DFT results

When IrPt/Al2O3 is calculated with r2SCAN (remark: a learned potential made the glass; this method failed a lab check: effective work function on HfO₂), the metal gate effective work function is 5.262 eV. When crystalline Ti3WN4/ZrO2, with 4.5 interfacial O atoms per nm² is calculated with r2SCAN (remark: a learned potential made the glass; this method failed its lab check), the metal gate effective work function is 4.575 eV. When Pt3Al on amorphous HfO2 is calculated with r2SCAN (remark: a learned potential made the glass; this method failed a lab check: effective work function on HfO₂), the metal gate effective work function is 4.761 eV. We ran r2SCAN on crystalline HfZrC2 on amorphous Al2O3 (remark: a learned potential made the glass; this method failed its lab check) and found that its metal gate effective work function is 4.649 eV. When largely disordered CdMg on amorphous ZrO2 with 7 O/nm² between them is calculated with r2SCAN (remark: a learned potential made the glass; this method failed its lab check), the metal gate effective work function is 4.031 eV. We ran r2SCAN on crystalline Nb/Al2O3 (remark: a learned potential made the glass; this method failed its lab check) and found that its metal gate effective work function is 4.088 eV. When crystalline CrPd/HfSiO4, with 4.5 interfacial O atoms per nm² is calculated with r2SCAN (remark: a learned potential made the glass; this method failed its lab check), the metal gate effective work function is 5.215 eV. When crystalline Ru3Zr/Al2O3, with 7 interfacial O atoms per nm² is calculated with r2SCAN (remark: a learned potential made the glass; this method failed its lab check), the metal gate effective work function is 4.747 eV. When Ga3Pt on amorphous Al2O3 is calculated with r2SCAN (remark: a learned potential made the glass; this method failed a lab check: effective work function on HfO₂), the metal gate effective work function is 3.895 eV. When crystalline Hf3Ta/ZrO2, with 2 interfacial O atoms per nm² is calculated with r2SCAN (remark: a learned potential made the glass; this method failed its lab check), the metal gate effective work function is 3.583 eV. When NbOs/ZrO2 is calculated with r2SCAN (remark: a learned potential made the glass; this method failed a lab check: effective work function on HfO₂), the metal gate effective work function is 4.178 eV. We ran r2SCAN on crystalline Zr on amorphous Al2O3 with 2 O/nm² between them (remark: a learned potential made the glass; this method failed its lab check) and found that its metal gate effective work function is 3.477 eV. When crystalline Ta3WN4/ZrO2, with 7 interfacial O atoms per nm² is calculated with r2SCAN (remark: a learned potential made the glass; this method failed its lab check), the metal gate effective work function is 4.969 eV. When crystalline Mo3W/ZrO2, with 2 interfacial O atoms per nm² is calculated with r2SCAN (remark: a learned potential made the glass; this method failed its lab check), the metal gate effective work function is 3.873 eV. We ran r2SCAN on crystalline HfAlC2/ZrO2, with 2 interfacial O atoms per nm² (remark: a learned potential made the glass; this method failed its lab check) and found that its metal gate effective work function is 3.506 eV. We ran r2SCAN on CaTi/HfO2 (remark: a learned potential made the glass; this method failed a lab check: effective work function on HfO₂) and found that its metal gate effective work function is 3.277 eV.